DFT results

| crystal | symmetry | case | theory | calculated direct band gap [eV] |
|---|---|---|---|---|
| ordered Mg0.5Cd0.25Zn0.25O | P3m1 | (11-20) facet, 8.3-Å-thick slab | HSEsol | 2.840 |
| K3Cl2I | P-3m1 | - | N12-SX | 4.601 |
| Ag2HgGeS3Te | Cm | (010) facet, 12.0-Å-thick slab | WC | 0.989 |
| Te2As2Se | R-3m | 2D sheet, 1-layer | HSE03 | 1.257 |
| ThNI (thorium nitride iodide) | P4/nmm | 2D sheet, layer count 3 | HSE06+D3(BJ) | 3.781 |
| Ba2HgO2Br2 | C2/m | (010) facet, 4.2-Å-thick slab | HSE06 | 4.894 |
| Cs2CaF4 | I4/mmm | - | HSE06 | 8.232 |
| ordered CuTe0.5Se1.5 | Cc | (010) facet, 17.1-Å-thick slab | HSE12 | 1.193 |
| CsCuSe | Cmcm | (100) facet, 10.9-Å-thick slab | PBEsol | 0.839 |
| Cd2HgTe3 | Imm2 | (010) facet, 6.9-Å-thick slab | LDA | 1.169 |
| HgTeCl | P-1 | - | HSE06+D3 | 1.641 |
| CsAlTe2 | C2/c | (100) surface, 11.1 Å film | HSE06 | 2.704 |
| NbVO5 | P4/nmm | (100) facet, 13.5-Å-thick slab | PBEsol | 1.897 |
| ZnGeO3 | Pnma | - | r2SCAN | 2.761 |
| ordered In0.8Al0.2As | I-4 | - | r²SCAN+rVV10 | 0.611 |
| InBi (indium monobismuthide) | P6_3mc | (11-20) facet, 9.5-Å-thick slab | WC | 0.568 |